| Compound | Space group | Case | Method | Remark | Result |
|---|---|---|---|---|---|
| amorphous In-Ga-Zn-O (In:Ga:Zn = 2:1:2) | - | O atom (of a hydroxyl; neighbours Zn at 1.92 Å (which has 4 O), In at 2.46 Å (4 O), In at 2.59 Å (6 O); H at 0.992 Å; 0.99 Å from the defect) at interstitial H (charge -1; as a hydroxyl; nearest metals Zn at 2.5 Å, In at 2.8 Å, In at 3.0 Å, In at 3.1 Å and Zn at 3.2 Å) | LAK ΔSCF on r2SCAN geometries | a learned potential made the glass; metals trap two of the electrons, and in HSE06 such forms are almost never as stable as charge +1; without the cell's charged background, about 0.2 eV higher per unit of positive charge | E_B(O 1s) − ⟨E_B(O 1s, defect-free film)⟩ 0.48 eV |
| Al diffusion along the coincidence interface of Ru(0001) with Si-terminated 3C-SiC(111) | - | matched at 4:3 surface cells, rotated by 30°, SiC strained by 1.4% and 1.4% | RPBE | the same calculation in r2SCAN missed its lab check; an idealized interface; metastable, as the host can rebuild around the defect | E_seg relative to the most stable bulk Ru site (negative = bound) -0.57 eV |
| additional molybdenum atom in the amorphous Y2O3 matrix | - | charge +1, mean over cells' lowest sites | r2SCAN meta-GGA | a learned potential made the glass | Mo Bader charge 0.79 e; total magnetic moment 3 μ_B |
| monoclinic (P21/c) HfO2 with Tb on 6.25% of the cation sites and compensating vacancies on 1.56% of the O sites | - | stress-free, one quasi-random Hf30Tb2O63 cell | HSE06 hybrid DFT | not checked against measurements | direction-averaged optical permittivity 4.21 |
| cleavage of the Y–O bond by HF in water for the YF2(H2O)-OY(OH)2(H2O) cluster model of Y2O3 | - | 3 further explicit waters, etchant at 1 mol/L, a path on which the metal first binds the new group | ωB97M-V/SMD//B3LYP-D4 | this method missed its lab check; the metal has fewer neighbors than in many solids, so may react far more easily than its film; the metal may hold too few waters; ωB97M-V's barriers on metals are below measured ones; forms with a further bridge, which can be much lower, were left out | gas-phase electronic term ΔE‡_gas of the Gibbs energy of activation at 25 °C 75.3 kJ mol⁻¹; contribution of implicit solvation to the free energy of activation at 25 °C -26.4 kJ mol⁻¹; ZPE part of the Gibbs barrier (25 °C) -9.6 kJ mol⁻¹; thermal enthalpy component of the free energy barrier at 25 °C 0.8 kJ mol⁻¹; entropic component of the activation free energy (−TΔS, 25 °C) -4.0 kJ mol⁻¹ |
| CH2CHCH adsorbed on Al/Rh-terminated RhAl(110) precovered with 5.9 Al(CH3) per nm² | - | 1.01 nm² cell | rev-vdW-DF2 | the layer rearranges into a higher form than its reference, and a lower one may exist; an adsorbed state may be short-lived | smallest bond length between C of the adsorbate and Rh of the surface 1.98 Å; longest C–H bond in the adsorbed species 1.10 Å; max. C-C bond length (adsorbate) 1.43 Å |
| TaN | P-62m | Y migration by the vacancy mechanism, on Ta's site, paired with a vacancy of Ta | PBEsol on r2SCAN geometries | not checked against measurements; activation energies built on it missed their lab check | migration barrier within the (001) plane 3.66 eV; upper bound on the barrier to 3D long-range migration, E_m 4.19 eV; energy of the highest solute–vacancy exchange transition state above the lowest-energy solute–vacancy pair 1.91 eV |
| 4H-carborundum | P63mc | Rh dopant on a Si site (Rh(Si)), 4H polytype, charge -1, spin 1, on the hexagonal site of Si, about Cs symmetry, nucleus: C with 4 Si at 1.87 to 1.89 Å, 4.77 Å from the atom with the most spin, mean of 4 alike | r2SCAN on HSE06 geometries | the ground state is unsure; in a test radical the isotropic part was over 25% off the all-electron value | ¹³C Fermi contact term a 8.17 MHz; ¹³C anisotropic hyperfine parameter b (A∥ = a + 2b) 0.92 MHz |
| Cl(ads) as an atomic adsorbate on Al-terminated Ni2Al3(10-11) | - | - | optB88-vdW//rev-vdW-DF2 | the same calculation in rev-vdW-DF2 missed its lab check on binding energies | harmonic free energy of adsorption at 10 Pa and 200 °C -3.37 eV; harmonic free energy of adsorption at 10 Pa and 300 °C -3.17 eV; harmonic free energy of adsorption at 10 Pa and 400 °C -2.97 eV |
| a shorted capacitor of tetragonal (P4mm) PbTiO3 (001) between Pt(001) electrodes | - | 17 cation planes thick, ending in PbO, fcc Pt strained to fit the film, abrupt single-domain model, with Ba in place of all the outermost cations at its top interface | RPBE on r2SCAN+rVV10 geometries | not checked against measurements; carriers spilled into the film in r2SCAN+rVV10, so barriers and fields reflect a pinned band edge, not the interface | polarisation-induced change in mean electron barrier Δφ_n (both interfaces, up state minus down state) -0.61 eV |
| hydroxylated (-111) surface of monoclinic HfO2 with 2.3 terminal and 2.3 bridging OH groups per nm² | - | N atom (in C9H17HfN2; bonded to 2 C and Hf, and to Hf of the surface; one of 2 alike) of the adsorbed product of the step O-H* + HfCp(NMe2)3 → O-Hf(C5H5)(NMe2)2* + HNMe2, coverage 0.76 per nm² | PBEsol ΔSCF on r2SCAN+rVV10 geometries | not checked against measurements; the product may have lower forms | core-level N 1s binding-energy shift relative to N bonded to 2 C and Hf in gaseous HfCp(NMe2)3, a mean over 3 such atoms 0.14 eV |
| gas-phase ligand exchange NiCp(NO) + AlCl3 → NiCl(NO) + AlCpCl2 | - | - | PBE0-D3(BJ)//ωB97X-D3(BJ) | not checked against measurements; spin-contaminated | enthalpy of reaction at 298 K 83.0 kJ mol⁻¹ |